DFT results

Formula & Symmetry & Theory & Result \\
\hline
Bi4NiPd8Te6 & P3m1 & DFT-r2SCAN & density ρ 9.80 g/cm³; cohesive energy 3.48 eV atom⁻¹; DOS at E$_{F}$ 0.451 per eV per atom \\
Nb3SeS4 & P-6m2 & r2SCAN+rVV10 & density ρ 5.33 g/cm³; signed distance to the hull of all other phases (positive above) 115 meV atom⁻¹; cohesive energy 5.56 eV atom⁻¹; DOS at E$_{F}$ 0.30 per eV per atom \\
SnTa$_{2}$Ti & P4/nmm & DFT-r2SCAN & density ρ 11.64 g/cm³; cohesive energy 6.00 eV atom⁻¹; DOS at E$_{F}$ 0.996 per eV per atom \\
AuCu$_{2}$Zn$_{2}$ & I4/mmm & DFT-r2SCAN & density ρ 11.17 g/cm³; signed distance to the hull of all other phases (positive above) 10 meV atom⁻¹; cohesive energy 2.95 eV atom⁻¹; DOS at E$_{F}$ 0.25 per eV per atom \\